{"formula": "C6H17NO2P2", "sg": "P-1", "xc": "r2SCAN+rVV10", "electron mass (normal to the bc plane) [m_e]": 0.86, "electron mass (at 12° from [011]) [m_e]": 1.2, "electron mass (at 3° from [01−1]) [m_e]": 2.2}